Computed values

Crystal, Symmetry, System, Functional, Remark, Result
wurtzite aluminum nitride, "P63mc, No. 186", "Au-on-Al substitution, charge -2, no free-carrier scattering, 1e20 defects/cm³, averaged over directions", HSE06 (partly with r²SCAN force constants) + T-matrix and Boltzmann transport, "the same calculation in r2SCAN missed its lab check on dopants that give free carriers; may not be converged in the phonon mesh; from a small supercell, whose images affect the defect strongly", lattice thermal conductivity κ_L at 300 K in the mass-only approximation for defect scattering 119 W m-1 K-1
"interstitial Ru impurity in hydrogenated silicon carbonitride dielectric (amorphous SiCN:H, [H] = 39 at.%)", -, "charge +3, mean over cells' lowest sites", r²SCAN, this method missed its lab check; the glass is a bond-switching model; charge or spin leaves the guest in some cells; an electronic state is unsure, shortest Ru–X distance (X = any atom) 1.63 Å
polar orthorhombic (Pca21) HfO2 with In on 6.25% of the cation sites and compensating vacancies on 1.56% of the O sites, -, "(001) film at -2% biaxial strain, one quasi-random Hf30In2O63 cell, single domain, axis 1 the long one and 3 along the polarization as counted from fluorite", LDA, not checked against measurements, piezoelectric constant e33 -0.77 C/m2; piezoelectric constant e31 -0.65 C/m2; piezoelectric constant e32 -1.24 C/m2; piezoelectric constant e15 0.09 C/m2; piezoelectric constant e24 0.80 C/m2
"titanium cluster containing 3 atoms on alpha-cristobalite SiO2(101), single silanol density 4.9 per nm²", -, -, r²SCAN+rVV10, "this method missed its lab check; reactions weren't searched for, so a lower one may exist", ΔE (surface-bond-breaking vs lowest-energy intact configuration) -5.13 eV